Calculated properties

With MS2, we obtain for C1 Hf2 Si1 (P63/mmc) (on the lattice of Hf2SiN) an electronic DOS in a window of about ±0.2 eV centered on the Fermi energy of 0.270 states/eV per atom.
With PBEsol, we obtain for In2 Zn1 (Cmmm) a formation enthalpy of 0.11 eV per atom.
Calculations on MgScNO (P4/mmm) with TM yield a volume per atom of 10.6 Å³ per atom.
With PET-OMat-S (machine-learned potential), we obtain for Al2 Se4 Sr1 (Cccm) a formation enthalpy of -1.27 eV per atom.
With LDA, we obtain for Mo2 Nb1 Ti1 (Pm) a volume per atom of 15.6 Å³ per atom.
With r2SCAN, we obtain for F6 Pb1 Rb2 Zn1 (Fm-3m) (at 7.5 GPa) (remark: without LO-TO splitting) a highest Γ-point phonon frequency of 568 cm^-1.
Calculations on Ta2V5 (I4/mmm) (on the lattice of Ta2Nb5) with rMS-RPBEl yield an electronic DOS in a window of about ±0.2 eV centered on the Fermi energy of 1.981 states/eV per atom.
With HSE06, we obtain for Ge1 O6 Y2 Zn1 (R-3) a theoretical VBM–CBM gap of 5.61 eV.
Calculations on Ga3 Ru2 (I4/mmm) (+0.75% uniaxial strain along [100]) with r2SCAN yield a c-axis length of 14.21 Å, a volumetric mass density of 9.885 g cm⁻³, an avg. NN distance rNN of 2.579 Å, a minimum first-shell distance around Ru of 2.558 Å, a distance from Ru to its farthest first-shell neighbor of 3.134 Å and an average lateral strain of -0.230 %.
Calculations on K4H2ClBr (P2/m) (-1.5% biaxial strain in the (001) plane) with HSE06 yield an a-axis length of 7.396 Å, a cell parameter along the b axis of 4.267 Å, a c-axis length of 7.618 Å, a volumetric mass density of 1.998 g cm⁻³, an avg. NN distance rNN of 2.983 Å and a minimum first-shell distance around K of 2.910 Å.
With r2SCAN, we obtain for Fe1 Ga1 La2 O6 (R-3) (remark: not the ground state) a volume per atom of 12.0 Å³ per atom.
With MACE-MPA-0+D3(BJ) (machine-learned potential), we obtain for Na4AuI2Cl (P2/m) a minimum optical phonon frequency ω_min at the Γ point (imaginary modes negative) of 28.86 cm^-1.
Calculations on Cl1 N1 Sr2 (R-3m) with r2SCAN yield a theoretical VBM–CBM gap of 2.21 eV.
With HSE03, we obtain for H1 K1 Se1 (R3m) a theoretical VBM–CBM gap of 3.47 eV.
With PBEsol, we obtain for IrPdCuAl (F-43m) (remark: without LO-TO splitting) a highest Γ-point phonon frequency of 299 cm^-1.
Calculations on Ge1 Mo1 Si3 V1 (Cm) (+3% biaxial strain in the (100) plane) with PBEsol yield a volume per atom of 14.0 Å³ per atom.